Calculated properties

MoRhP (P-62m) | r²SCAN | unscreened plasma energy of free electrons 2.09 eV | least unscreened plasma energy over polarisations 2.01 eV | lowest plasmon 23.58 eV | plasmonic quality −ε1/ε2 at 633 nm 0.06 | sunlight absorbed by an opaque piece 44 % | daylight through a 10 nm film 22 %